Q: What does MACE-MPA-0 (machine-learned potential) give for IrFeLaSi2 [#119] (remark: without LO-TO splitting)?
A: The top zone-centre optical mode is 382 1/cm.

Q: What does HSE06+D3 give for GaSF [#160] (at a pressure of 2 GPa) (remark: without LO-TO splitting)?
A: The top zone-centre optical mode is 645 1/cm.

Task: estimate the SevenNet-0 (machine-learned potential) result for NaHS [#87] (under biaxial strain of +2.4% in the (001) plane, other dimensions fixed).
Answer: strain energy per atom 2.386 meV/atom and half-trace of the in-plane stress tensor (compression negative) 0.814 GPa

Task: estimate the PET-OMat-S (machine-learned potential) result for MnIrCoGe [F-43m] (at 3 GPa).
Answer: atomic volume 13.1 Å^3/atom

Task: estimate the GGA-PBEsol result for Rb4SeSO6 [#156].
Answer: atomic volume 20.7 Å^3/atom

Task: estimate the GGA-PBEsol result for ZnMg3Si2S8 [#166] (remark: doubtful).
Answer: static dielectric constant κ 17.1

Task: estimate the r²SCAN result for ordered Al0.25In0.75O [#38].
Answer: effective mass of electrons 0.22 m_e

Task: estimate the GW (G0W0 from r2SCAN) result for OsTiTe [#216].
Answer: theoretical direct band gap 0.747 eV

Task: estimate the r²SCAN result for LuSi2NbO8 [I-4].
Answer: mass per unit volume 6.391 g/cm³, mean NN distance 1.729 Å, cell parameter a 4.713 Å, cell length c 10.58 Å and average of the 8 shortest interatomic distances from the Lu site 2.275 Å

Task: estimate the PET-MAD-S 1.6+D3(BJ) (machine-learned potential) result for Mg4KP3 [#123].
Answer: atomic volume 23.0 Å^3/atom

Q: What does r²SCAN give for L12 Ni3V?
A: The formation energy per atom is -0.15 eV/atom.

Task: estimate the r²SCAN result for ordered Mg0.75Zn0.25Se [#166] (at a pressure of 2.5 GPa).
Answer: atomic volume 19.4 Å^3/atom

Q: What does r2SCAN+D4 give for Bi3O4Cl [P4/mmm]?
A: The lowest zone-center optical phonon frequency (negative if imaginary) is 55.13 1/cm, the one-third of the trace of the high-frequency dielectric tensor is 5.713 and the zero-frequency electronic refractive index (directional average) is 2.390.

Task: estimate the DFT-LDA result for Al2Ga3As4Sb [#160].
Answer: atomic volume 23.4 Å^3/atom

Task: estimate the GAM result for AlAgPdHf [#216] (at a pressure of 10 GPa) (remark: without LO-TO splitting).
Answer: top zone-centre optical mode 272 1/cm

Q: What does r²SCAN give for Lu4C2SbAs [#187]?
A: The mass per unit volume is 9.857 g/cm³, the mean NN distance is 2.574 Å, the cell parameter a is 3.576 Å, the cell length c is 14.01 Å and the average of the 3 shortest interatomic distances from the Lu site is 2.433 Å.

Q: What does HSE give for Pt5SiP [#123]?
A: The DOS near EF (about ±0.2 eV) is 0.312 states/eV per atom.

Q: What does r²SCAN give for Hf3CO2 [#71] (+1% (001) biaxial strain)?
A: The cell parameter a is 3.211 Å, the b lattice parameter is 4.547 Å, the cell length c is 10.02 Å, the mass per unit volume is 13.16 g/cm³, the mean NN distance is 2.239 Å and the smallest first-neighbour distance of oxygen is 2.290 Å.

Q: What does HSE give for Sr3Mg2Cu2As4 [P-3m1]?
A: The lowest zone-center optical phonon frequency (negative if imaginary) is 55.10 1/cm.

Task: estimate the GGA-PBEsol result for GaNiPtSc [#187].
Answer: atomic volume 15.5 Å^3/atom

Task: estimate the r2SCAN+rVV10 result for NiTa3 [#223].
Answer: DOS near EF (about ±0.2 eV) 0.921 states/eV per atom

Task: estimate the r²SCAN result for Hg2AgBSe4 [#82] (-1.6% (001) biaxial strain).
Answer: cell parameter a 5.715 Å, cell length c 11.70 Å, mass per unit volume 7.263 g/cm³, mean NN distance 2.296 Å, smallest first-neighbour distance of mercury 2.675 Å and d_max from Hg to its first coordination shell 2.702 Å

Q: What does MVS give for YRu2RhB2 [Cmmm]?
A: The theoretical E_gap is 0.00 eV.

Task: estimate the SevenNet-0 (machine-learned potential) result for NbTiO4 [#119].
Answer: lowest zone-center optical phonon frequency (negative if imaginary) 79.07 1/cm